Calculated properties

Calculations on AlAsGaSb (space group P3m1) (-1.5% biaxial (0001) strain at constant perpendicular cell length) with PBE0 (remark: doubtful: the run may have ended in a false, metastable or unconverged electronic or spin state) yield a computed minimum direct band gap of 0.467 eV.

Calculations on O8Si3W (space group Cmmm) with PET-OMAD-S (machine-learned potential) yield a minimum optical phonon frequency ω_min at the Γ point (imaginary modes negative) of 185.6 cm^-1.

With WC, we obtain for Pd3Pt3GeSi2 (space group P-6) (on the lattice of Pd3Ni3GeSi2) a D(E) averaged from about 0.2 eV below to about 0.2 eV above EF of 0.160 states/eV per atom.

Calculations on CoGaSn (space group I4mm) with PET-OMat-S (machine-learned potential) yield a minimum optical phonon frequency ω_min at the Γ point (imaginary modes negative) of 56.27 cm^-1.

Calculations on AsCd3P (space group P3m1) (external pressure of 2 GPa) with DFT-PBEsol yield a D(E) averaged from about 0.2 eV below to about 0.2 eV above EF of 0.202 states/eV per atom.

With SevenNet-l3i5 (machine-learned potential), we obtain for antiperovskite InLa3N (space group Pm-3m) a minimum optical phonon frequency ω_min at the Γ point (imaginary modes negative) of 45.92 cm^-1.

With PBE+rVV10L, we obtain for Ag (space group Fm-3m) (remark: doubtful) a D(E) averaged from about 0.2 eV below to about 0.2 eV above EF of 0.263 states/eV per atom.

With DFT-PBEsol, we obtain for CsRb3Se6 (space group Cm) (-1.5% (001) biaxial strain) a longest Rb–neighbour distance in the first coordination sphere of 3.918 angstrom and a (001) out-of-plane strain of 1.336 %.

Calculations on O2Si (space group I41/amd) (+4.5% biaxial (100) strain at constant perpendicular cell length) with DFT-PBEsol yield a static relative permittivity of 12.2. Experiment gives unstrained O2Si (phase not stated) a static permittivity of 4 (298 K).

Calculations on Ti2Pt2GeSi (space group P-4m2) (+0.75% biaxial strain in the (001) plane) with PW91 yield an atomic volume of 17.7 Å3/atom.

Calculations on Hf2O9Pb3Zr (space group Cmmm) with DFT (r2SCAN) yield a computed minimum direct band gap of 2.923 eV.

Calculations on CdCo2Mg3Te6 (space group Pm) with SevenNet-l3i5 (machine-learned potential) yield a formation energy per atom of -0.36 eV atom⁻¹.

Calculations on an atomically thin sheet of Se2V (uniaxially strained by +0.5% along a shortest lattice vector) with DFT-PBE (remark: not the ground state; doubtful) yield a magnetization M of 0.20 Bohr magnetons per atom.

With DFT-PBE, we obtain for CGe3Si4 (space group Pm) an atomic volume of 18.9 Å3/atom.

With HSE06@PBE, we obtain for F6KRbZn2 (space group Fm-3m) a computed Eg of 6.10 eV.

Calculations on Co2IrRh (space group P3m1) with DFT-PBE yield a magnetization M of 0.85 Bohr magnetons per atom.

With r2SCAN+rVV10, we obtain for O6PbSc2Zr (space group Pmn21) an electron effective mass of 5.23 m_0.

Calculations on an atomically thin sheet of Bi2InSbSe6 with HSE06@PBE (remark: doubtful) yield an E_vac − E_VBM of 5.78 eV.

With PW91, we obtain for GeSnTe2 (space group Cm) an atomic volume of 30.5 Å3/atom.

With MACE-MPA-0+D3(BJ) (machine-learned potential), we obtain for AsIn6P4Sb (space group Cm) (remark: without LO-TO splitting) a highest optical phonon frequency at Γ of 327 cm^-1.

Calculations on Mn2Te3 (space group R-3c) (-1.6% (0001) biaxial strain) with MACE-MPA-0 (machine-learned potential) yield an atomic volume of 25.2 Å3/atom.

Calculations on Al4CoCuNi2 (space group Pmmm) with PET-OMat-S (machine-learned potential) yield an atomic volume of 12.2 Å3/atom.

With GFN1-xTB (tight binding), we obtain for GeN4Si2 (space group P21/m) (-0.5% (010) biaxial strain) an electron effective mass of 1.00 m_0.

Calculations on Mo2NbSi10W2 (space group Fmmm) (+0.8% (100) biaxial strain) with DFT-PBEsol yield a longest Mo–neighbour distance in the first coordination sphere of 2.662 angstrom and a (100) out-of-plane strain of -0.267 %.

Calculations on HfMgSi (space group P63/mmc) with DFT-PBE yield a D(E) averaged from about 0.2 eV below to about 0.2 eV above EF of 0.669 states/eV per atom.

With DFT-PBE, we obtain for HfO5W (space group Pm) (+3% biaxial (100) strain at constant perpendicular cell length) a mean in-plane stress (negative in compression) of 9.281 GPa.

Calculations on wurtzite AlP (space group P63mc) with WC yield an elastic modulus C33 of 172.5 GPa, an elastic modulus C44 of 35.90 GPa, a Poisson's ratio (Hill) of 0.284, a theoretical Vickers hardness (Hv, empirical model) of 6.657 GPa, a polycrystalline longitudinal sound velocity of 7.888 km s⁻¹ and a transverse elastic wave velocity in the polycrystal of 4.333 km s⁻¹. Experiment gives AlP (zincblende, F-43m) a Knoop hardness of 500 kgf/mm².

With GFN1-xTB (tight binding), we obtain for 3R-MoSSe (-2% (0001) biaxial strain) (remark: doubtful: it relaxed to a cell whose proportions differ from the given one's by over 8%) an atomic volume of 18.0 Å3/atom.

With DFT (LDA), we obtain for hcp Ru (space group P63/mmc) (+2% biaxial strain in the (0001) plane) a minimum optical phonon frequency ω_min at the Γ point (imaginary modes negative) of 209.0 cm^-1.

With DFT-PBE, we obtain for MgO8Ta2Zr (space group Cm) (+3% (001) biaxial strain) a unit-cell parameter a of 16.39 angstrom, a cell length b of 3.851 angstrom, a lattice constant c of 5.166 angstrom, a crystallographic density Dx of 6.170 g cm⁻³, a ⟨dNN⟩ of 1.963 angstrom and a minimum distance from Mg to its nearest neighbors of 2.069 angstrom.

With DFT (r2SCAN), we obtain for HfMgO3 (space group R3m) an elastic modulus C33 of 201.3 GPa, an elastic modulus C44 of 5.17 GPa and a Poisson's ratio (Hill) of 0.415.

Calculations on Cd3S2Te (space group P3m1) with vdW-DF (remark: without LO-TO splitting) yield a highest optical phonon frequency at Γ of 264 cm^-1.